Q: What does r2SCAN meta-GGA give for AgZnVO₄ (space group I4̄, #82) (remark: without LO-TO splitting)?
A: The highest zone-center phonon is 851 cm-1.

Task: estimate the PET-OMat-S+D3(BJ) (machine-learned potential) result for ordered Ga₀.₅Al₀.₅N (space group Pmmn, #59).
Answer: volume 9 Å³/atom

Q: What does MS1 give for ordered In₀.₂Al₀.₈P₀.₆As₀.₄ (space group I4̄m2, #119)?
A: The volume is 23 Å³/atom.

Task: estimate the HSE06 hybrid DFT result for Co₂ZnSn (space group Fm3̄m, #225) (+2.4% biaxial strain in the (110) plane, other dimensions held).
Answer: magnetic moment 0.9 μB/atom

Q: What does r2SCAN+SOC give for Sn3Pb3S2Se4 (space group C2) (-1% biaxial strain in the (010) plane)?
A: The volume is 27 Å³/atom.

Task: estimate the DFT (PBEsol) result for Mg₃S₂Se (space group Immm, #71).
Answer: elastic Debye temperature 493.5 K

Task: estimate the r2SCAN meta-GGA result for LuCoZn (space group Imma) (on the lattice of ScCoZn) (remark: without LO-TO splitting).
Answer: highest zone-center phonon 320 cm-1

Task: estimate the r2SCAN meta-GGA result for MgTi2Sn (space group P4/mmm) (on the lattice of MgSc2Sn) (remark: doubtful: the run may have ended in a false, metastable or unconverged electronic or spin state).
Answer: magnetic moment 0.0 μB/atom

Task: estimate the DFT (PBEsol) result for CrFe4Pt (space group F-43m) (remark: doubtful).
Answer: elastic constant C44 136.2 GPa, largest spin moment on one atom 2.259 μB, Poisson's ratio (Hill average) 0.245, longitudinal speed of sound in a polycrystal 5.734 km/s, transverse speed of sound in a polycrystal 3.332 km/s and elastic Debye temperature 484.1 K

Q: What does PET-MAD-S 1.6 (machine-learned potential) give for In₄N₃Sb (space group R3m, #160)?
A: The formation energy is 0.0 eV/atom.

Q: What does MACE-MPA-0 (machine-learned potential) give for SrPdCu₂ (space group R3̄m, #166)?
A: The lowest optical phonon at the zone centre (negative if imaginary) is 54.43 cm⁻¹.

Task: estimate the WC result for VMo₂N₃ (space group R32, #155).
Answer: formation energy -0.8 eV/atom

Task: estimate the HSE06 hybrid DFT result for SrMg₂Au (space group Cmcm, #63).
Answer: volume 26 Å³/atom

Task: estimate the r2SCAN meta-GGA result for Hf2FeCoAl8 (space group I4/mmm).
Answer: density of states within about 0.4 eV of the Fermi level 0.323 states/eV per atom, spin polarisation near the Fermi level 11.66 % and largest spin moment on one atom 1.260 μB

Task: estimate the OFR2 result for Mg₂TaN₃ (space group Cmc2₁, #36).
Answer: formation energy -1.2 eV/atom

Q: What does r2SCAN meta-GGA give for Sr₂Fe₂OS₂Cl₂ (space group I4/mmm, #139) (-1% uniaxial strain along [001]) (remark: without LO-TO splitting)?
A: The highest zone-center phonon is 351 cm-1.